Computed values

Crystal & Symmetry & Method & Remark & Magnetic moment [μB per atom] & measured \\
\hline
Ti3Tc2Sn & P-3m1 & DFT-PBEsol & - & 0.00 & - \\
CaPtGe & P213 & DFT-r2SCAN & - & 0.00 & - \\
SrMg4Ge3 & P4/mmm & DFT-r2SCAN & - & 0.00 & - \\
Mg6ZnMnO8 & P4/mmm & r2SCAN+U & - & 0.00 & - \\
SnMnTl$_2$Te$_4$ & I$\bar{4}$2m & DFT-HSE06 & - & 0.00 & - \\
NaBaI3 & P21/c & r2SCAN+rVV10 & - & 0.00 & - \\
BaCr2O4 & Pmmn & DFT-HSE06 & - & 0.00 & - \\
HgCu$_2$GeSe$_2$S$_2$ & C2 & DFT-r2SCAN & - & 0.00 & - \\
GaCoMn & I4mm & DFT-r2SCAN & - & 1.67 & - \\
BaInO3 & Pm-3m & DFT-r2SCAN & - & 0.20 & - \\
Ru$_2$WMg & Fm$\bar{3}$m & DFT-r2SCAN & - & 0.00 & - \\
Sc$_5$Se$_2$ & C2/c & DFT-r2SCAN & - & 0.00 & - \\
Ra2CoSi2O7 & C2/c & r2SCAN+U & - & 0.00 & - \\
HfV3O9 & Ama2 & r2SCAN+U & the magnetic order is undecided & 0.08 & - \\
Fe$_3$VSi$_2$ & C2/m & DFT-r2SCAN & - & 0.00 & - \\
NiCaGe & P4/nmm & DFT-r2SCAN & - & 0.00 & - \\
V$_2$Ti$_2$AlN$_3$ & P6$_3$/mmc & DFT-r2SCAN & - & 0.00 & - \\
Sc$_5$S$_7$ & C2/m & DFT-r2SCAN & - & 0.00 & - \\
In$_4$K & I4/mmm & DFT-r2SCAN & - & 0.00 & - \\
Ga$_5$Pu & Immm & DFT-r2SCAN & - & 0.94 & - \\
PdSbO4 & Cmmm & r2SCAN+rVV10 & - & 0.00 & - \\
Mn3Ge5 & P-4n2 & DFT-r2SCAN & - & 0.01 & - \\
ScIr3B2 & P6/mmm & DFT-r2SCAN & the magnetic order is undecided & 0.00 & - \\
SrZrP$_2$O$_8$ & P$\bar{1}$ & DFT-r2SCAN & - & 0.00 & - \\
Mg3Al2Se6 & R-3m & DFT-r2SCAN & - & 0.00 & - \\
V$_2$NiTe$_2$O$_{10}$ & P$\bar{1}$ & r2SCAN+U & - & 0.00 & - \\
La$_2$SiO$_2$ & I4/mmm & DFT-r2SCAN & - & 0.00 & - \\
Ag$_6$SiF$_{12}$ & R$\bar{3}$ & DFT-r2SCAN & the magnetic order is undecided & 0.11 & - \\
BiHgAs & C2/m & r2SCAN+rVV10 & - & 0.00 & - \\
Pt$_6$FeMg & Fm$\bar{3}$m & DFT-r2SCAN & - & 0.00 & - \\
Al$_2$Fe$_3$Si$_3$ & P$\bar{1}$ & DFT-r2SCAN & - & 0.00 & - \\
TiFe$_2$O$_4$ & C2/c & r2SCAN+U & - & 0.00 & TiFe2O4 (ulvöspinel, Fd-3m): saturation moment per atom 0.029 μB (in a saturating field, approximate; weak net moment of a nominal antiferromagnet) \\